Computed values

ordered Ta0.5Nb0.5N(11-20) slab [P-6m2], 5.9 Å slab | DFT (PBE) | density of states N(E) averaged over approximately EF ± 0.2 eV 0.635 states/eV per atom